Calculated properties

## HfZrTi4N6 (space group C2/m)
PBEsol results
heat of formation: -1.92 eV/atom